{"formula": "MoCl4(a) + Si(a) → MoCl3(a) + SiCl(a) on tetragonal MoSi2(112) (Si-terminated)", "xc": "rev-vdW-DF2", "remark": "the surface itself rearranges", "molybdenum-chlorine distance in the activated complex (bond being broken) [Å]": 2.76, "forming Cl-Si bond distance at the TS [Å]": 2.32, "magnitude of the imaginary frequency at the transition state in the rigid-slab approximation [cm-1]": 71, "total net Bader charge of the adsorbed species in the TS geometry [e]": -0.95, "ZPVE correction to the forward barrier height [eV]": 0.00}
{"formula": "gas-phase dissociative ionization e⁻ + AlCl2(StBu) → AlCl2⁺ + StBu + 2 e⁻", "xc": "PBE0-D3(BJ)//ωB97X-D3(BJ)", "remark": "not checked against measurements", "thermochemical threshold at 0 K [eV]": 11.67}
{"formula": "adsorbate-free W (110) facet", "case": "surface W atom (bonded to H and 10 W, and to Br of the adsorbate; 0.1 Å above the adsorbate-free surface's top heavy atom) beside reacted HBr (split into Br (on W) and H (on W)), surface concentration Γ = 0.88 nm⁻²", "xc": "RPBE ΔSCF on r2SCAN+rVV10 geometries", "remark": "its lab check passed, but had no case like this; other products may be lower", "W 4f7/2 core-electron binding energy (CEBE) from EF on a scale anchored to one measured line [eV]": 31.36, "XPS chemical shift of W 4f7/2 from the substrate component [eV]": -0.03}
{"formula": "a free-standing (10-10) film of 6 cation layers cut from wurtzite (P63mc) ZnO", "case": "2×1 cell, with 2 HCl taken up on each face per 34 Å² cell", "xc": "LDA on r2SCAN+rVV10 geometries", "remark": "not checked against measurements; sensitive to the arrangement of H", "magnitude of the vacuum-level step across the film [eV]": 0.00}
{"formula": "hydroxylated tetragonal SrTiO3(001), SrO-ended, with 3.3 OH that bridge two Sr and 3.3 lattice OH per nm²", "case": "etch step HBr(g) → Br (on 2 Sr) + H (on 1 O) (HBr splitting its H-Br bond, starting over Sr and O), 1.21 nm² cell", "xc": "r2SCAN+rVV10", "remark": "not checked against measurements; the surface is metastable, as it has a lower form", "ΔE from the separated reactants to the product [eV]": -2.28, "overall reaction energy of the same dissociative step from non-interacting reactants to the most stable final state found (which may not be bonded as written) [eV]": -2.34}
{"formula": "an extra Al atom in amorphous ZnSnO3", "case": "charge +3, Fermi level at mid-gap, mean over cells' lowest sites", "xc": "PBEsol on r2SCAN geometries", "remark": "not checked against measurements; a learned potential made the glass", "solution energy relative to bulk Al [eV]": -6.50, "solution energy relative to an isolated Al atom [eV]": -10.31}
{"formula": "alpha-quartz SiO2", "case": "Cr-on-Si substitution, charge -1, spin 3/2, about C2 symmetry, nucleus: Cr with 4 O at 1.83 to 1.85 Å, part of the defect and with the most spin", "xc": "PBEsol on HSE06 geometries", "local spin population from Voronoi analysis [electrons]": 2.674}
{"formula": "rutile (TiO2)", "case": "Mg-on-Ti substitution, charge -1, spin 1/2, about Cs symmetry, nucleus: O with 1 Mg at 2.08 Å and 2 Ti at 2.08 to 2.10 Å, with the most spin", "xc": "HSE06 hybrid DFT", "remark": "this charge is never the stable one", "¹⁷O Fermi contact term [MHz]": -48.7, "axial component of the ¹⁷O hyperfine tensor, (A∥ − A_iso)/2 [MHz]": -131, "¹⁷O quadrupole coupling constant [MHz]": -14.9, "ηQ": 0.22, "local spin population from Voronoi analysis [electrons]": 0.892, "local s-channel spin population (PAW-sphere projection) [electrons]": 0.013}
{"formula": "a-InGaZnO (In:Ga:Zn = 3:1:2)", "case": "O atom (neighbours Zn at 1.90 Å (which has 4 O), In at 2.05 Å (5 O), In at 2.08 Å (6 O)), sample 7, generated by quenching, no defect introduced", "xc": "r2SCAN meta-GGA", "remark": "not checked against measurements; a learned potential made the glass", "O 1s BE shift (initial state only) vs. mean O BE of the defect-free film [eV]": -0.20}
{"formula": "Al3O3N (amorphous)", "case": "reaction Al-O + H2O → Al-OH + H-O of one molecule with one Al-O bond, one site selected as typical, initial bond length 1.72 Å, attacked Al linked to 3 O and 1 N, leaving-group O to 3 Al at 109° and 144° to the bond being broken", "xc": "rev-vdW-DF2 on r2SCAN+rVV10 geometries", "remark": "barely checked against measurements; a learned potential made the glass; other bonds change too; probably about 0.2 eV too low, to judge by coupled cluster on molecules; the search is unsure in glasses with a metal; the attacked bond doesn't fully break; includes a lasting rearrangement of the glass", "relative TS energy ΔETS (w.r.t. the gas-phase reactant and guest-free glass) [eV]": 1.55}
{"formula": "vacuum-separated HfO2 (101) slab containing 8 cation planes and constructed from the non-centrosymmetric orthorhombic structure (space group Pca2_1)", "case": "polarization along c, 2 OH⁻ adsorbed on the positive surface and 2 H⁺ on the negative surface per 36 Å² cell", "xc": "r2SCAN+rVV10", "remark": "not checked against measurements", "mean Bader charge of the cations in cation layer 1 from the face the polarization points toward [e]": 2.60, "mean Bader charge of the cations in cation layer 2 from the face the polarization points toward [e]": 2.65, "mean Bader charge of the cations in cation layer 3 from the face the polarization points toward [e]": 2.66, "mean Bader charge of the cations in cation layer 4 from the face the polarization points toward [e]": 2.66, "mean Bader charge of the cations in cation layer 5 from the face the polarization points toward [e]": 2.66, "mean Bader charge of the cations in cation layer 6 from the face the polarization points toward [e]": 2.66}
{"formula": "TiP-type ZrP", "case": "r2SCAN-optimized geometry", "xc": "HSE06 + Boltzmann transport with a constant mean free path", "remark": "the same calculation in r2SCAN missed its lab check", "Hall carrier density at 295 K from the absolute value of the average Hall coefficient [×10²² cm⁻³]": 0.571, "ratio of Hall mobility to mean free path (in nm) at 295 K [cm²/Vs]": 4.18}
{"formula": "As substituting for Si at the coincidence interface of C54 TiSi2(001) with Si-terminated 3C-SiC(111)", "case": "a single solute atom per 0.59 nm², 3:7 in-plane cell ratio, misoriented by 10.7°, SiC strained 1.6%/1%, shortest axis taken as a and longest as c", "xc": "r2SCAN meta-GGA", "remark": "this method missed its lab check; an idealized interface, with no sites tried inside the SiC", "Rice-Wang embrittlement energy per solute atom, signed negative for embrittlers and positive for cohesion enhancers, solute ending up on the TiSi2 fracture surface [eV]": -0.77, "solute-induced change in the work of separation per unit area, with the solute left on the TiSi2 fracture surface [J/m^2]": -0.21}
{"formula": "dissociative (e,2e) reaction of gas-phase SiBr3I leading to neutral SiBr3 and the I⁺ ion", "xc": "r2SCAN-D4//ωB97X-D3(BJ)", "remark": "not checked against measurements", "thermochemical threshold at 0 K [eV]": 13.20}
{"formula": "Mo(100) with one Mo atom 4.6 Å below the surface replaced by S", "xc": "rev-vdW-DF2", "perpendicular height of sulfur measured from the outermost atoms of the clean surface [Å]": -4.50, "off-centre displacement of the sulfur atom [Å]": 0.34, "shortest S–Mo distance [Å]": 2.47, "Bader charge on S [e]": -0.92, "Δr_max (host atoms) [Å]": 0.08}
{"formula": "CO adspecies on the Si termination of Mo3Si(110)", "xc": "RPBE//rev-vdW-DF2", "remark": "the same calculation in rev-vdW-DF2 missed its lab check on binding energies", "harmonic Gibbs free energy of adsorption at 10 Pa and 200 °C [eV]": -0.14, "harmonic Gibbs free energy of adsorption at 10 Pa and 300 °C [eV]": 0.09, "harmonic Gibbs free energy of adsorption at 10 Pa and 400 °C [eV]": 0.32}
{"formula": "bare MgO(100)", "case": "Si atom (bonded to 4 F, and to O of the surface) of intact adsorbed SiF4, coverage 0.71 per nm²", "xc": "r2SCAN+rVV10", "silicon–fluorine bond length [Å]": 1.66, "r(Si_ads–O_surf) [Å]": 1.64, "height along the surface normal, measured from the adsorbate-free slab's topmost heavy atom [Å]": 1.8}
{"formula": "W2C", "sg": "P-31m", "case": "H trapped at a vacancy of W, H next to 3 W and 1 C", "xc": "r2SCAN+rVV10 on rescaled r2SCAN geometries", "remark": "not checked against measurements", "interstitial H–vacancy binding energy without zero-point correction (positive = attractive) [eV]": 0.70, "trapping energy of interstitial hydrogen at the vacancy (positive if trapping is favourable, including r2SCAN zero-point energy) [eV]": 0.62}
{"formula": "gas-phase dissociative ionization e⁻ + AlMe → Al + CH3⁺ + 2 e⁻", "xc": "PBE0-D3(BJ)//ωB97X-D3(BJ)", "remark": "not checked against measurements", "thermochemical threshold at 0 K [eV]": 12.93}
{"formula": "Si", "case": "substitutional C atom adjacent to an interstitial F atom, charge 0, spin 1/2, about Cs symmetry, nucleus: Si with 4 Si at 2.35 to 2.41 Å, 4.17 Å from the atom with the most spin, mean of 2 alike", "xc": "HSE06 hybrid DFT", "remark": "this charge is never the stable one; probably depends on the cell's size", "local spin population from Voronoi analysis [electrons]": 0.004, "local s-channel spin population (PAW-sphere projection) [electrons]": 0.003}
{"formula": "Al3Li", "sg": "Pm-3m", "case": "0.2 at.% excess Li", "xc": "PBEsol + dilute-defect thermodynamics", "remark": "the same calculation in r2SCAN missed its lab check on diffusion in compounds", "effective activation energy for Al vacancy-mediated diffusion at 300 °C (formation + migration) [eV]": 1.60, "Q_eff (300 °C, Al antisite-vacancy pair, formation + migration) [eV]": 2.16, "Q_eff (300 °C, Li antisite-vacancy pair, formation + migration) [eV]": 1.77, "Q_eff for diffusion via divacancies at 300 °C, E_f + Em [eV]": 2.12, "apparent activation energy for interstitial-mediated diffusion at 300 °C, Al interstitial, formation plus migration [eV]": 2.58, "apparent activation energy for interstitial-mediated diffusion at 300 °C, Li interstitial, formation plus migration [eV]": 2.15}
{"formula": "Pt2Si(110) surface", "sg": "I4/mmm", "case": "outer planes as cut: Si/Pt2/Si/Pt2 at depths of 0.0/1.4/2.8/4.2 Å, axes: 4.0 × 4.0 × 6.0 Å", "measured": "Pt2Si (I4/mmm): work function = 5.6 eV", "xc": "optB88-vdW//rev-vdW-DF2", "remark": "not checked against measurements", "work function Φ [eV]": 4.64}
{"formula": "gaseous CoF(CO)2", "case": "name: dicarbonylfluorocobalt", "xc": "ωB97M-V//ωB97X-D3(BJ)", "remark": "not checked against measurements; spin-contaminated", "vertical electron detachment energy of the anion [eV]": 1.76}
{"formula": "dissociative (e,2e) reaction of gas-phase SiHI2 leading to neutral SiHI and the I⁺ ion", "xc": "ωB97M-V//ωB97X-D3(BJ)", "remark": "not checked against measurements", "thermochemical threshold at 0 K [eV]": 12.05}